| Compound | Space group | Case | Functional | Remark | Result |
|---|---|---|---|---|---|
| VCrB2 (vanadium chromium boride) | Amm2 | +1.5% isotropic strain within the (001) plane | r2SCAN | - | mean atomic volume 8.8 Å^3/atom |
| ordered NbAs0.5P0.5 | Cm | [001] axis strained uniaxially by +1.5% | PBEsol | - | calculated Eg 0.00 eV |
| Pb2CdBi2 | I4/mmm | - | PET-OMAD-S (machine-learned potential) | without LO-TO splitting | highest-frequency Γ mode without LO–TO splitting 103 cm-1 |
| NbSnPtS6 | P3m1 | at 1 GPa | r2SCAN+rVV10 | - | unit cell dimension a 3.523 angstrom; lattice parameter c 16.74 angstrom; ρ_calc 5.529 g/cm3; ⟨dNN⟩ 2.472 angstrom; shortest bond length from S to its first coordination sphere 2.381 angstrom; longest S–X distance (X = first-shell neighbor) 2.533 angstrom |
| Mg2SiSe4 | P-3m1 | - | MACE-MPA-0 (machine-learned potential) | - | elastic constant C44 17.48 GPa; ν (Hill average) 0.342; longitudinal sound speed in the polycrystalline material 3.875 km s⁻¹; S-wave velocity of the polycrystalline material 1.899 km s⁻¹; ΘD (elastic) 219.1 K |
| B4N2PSb | Cm | - | r2SCAN | - | E_form -0.03 eV per atom |
| CsCr5Se8 (cesium chromium selenide) | C2/m | - | TASK | - | net magnetic moment μ 1.07 μB per atom |
| Ni3Si4 (nickel silicide) | C2/m | - | r2SCAN | - | unit cell dimension a 10.78 angstrom; b-axis length 3.612 angstrom; lattice parameter c 4.633 angstrom; ρ_calc 5.482 g/cm3; ⟨dNN⟩ 2.304 angstrom; interaxial angle β in the conventional cell 104.3 deg |
| Ti8Ru3Pd | P4/mmm | - | r2SCAN | - | DOS within ~0.4 eV of EF 0.866 states/eV per atom; Hill shear modulus 81.97 GPa; Young's modulus (Voigt–Reuss–Hill average) 211.4 GPa; elastic constant C11 312.8 GPa; elastic constant C12 95.24 GPa; elastic constant C13 114.5 GPa |
| C10H4O2Se4 | P-1 | on the lattice of C10H4O2S4 | r2SCAN+rVV10 | - | mh* (harmonic average over directions) 1.753 mₑ |
| intermetallic AgCuSn | I4/mmm | - | SCAN | - | calculated Eg 0.00 eV |
| TiGeSe | P4/nmm | +0.5% uniaxial strain along [100] | PBEsol | - | mean atomic volume 16.6 Å^3/atom |
| MgZrHg | P4/nmm | - | PET-MAD-S 1.6 (machine-learned potential) | doubtful: it relaxed to a cell whose proportions differ from the given one's by over 8%; without LO-TO splitting | highest-frequency Γ mode without LO–TO splitting 230 cm-1 |
| Sc2In2N3F3 | C2 | - | PBEsol0 | - | threshold energy for strong absorption (10 per micrometer) 4.212 eV; R(589 nm) 13.66 %; n(589 nm) 2.173; k at 589 nm 0.000; n(193 nm) 2.323; k at 193 nm 1.185 |
| ScCr2Ge2 (scandium chromium germanide) | I4/mmm | - | HSE06 | - | net magnetic moment μ 0.00 μB per atom |
| CsK2InBr4 | I4/mmm | at 1 GPa | HSE06 | - | unit cell dimension a 6.755 angstrom; lattice parameter c 13.44 angstrom; ρ_calc 3.496 g/cm3; ⟨dNN⟩ 3.306 angstrom; shortest bond length from K to its first coordination sphere 3.359 angstrom; longest K–X distance (X = first-shell neighbor) 3.381 angstrom |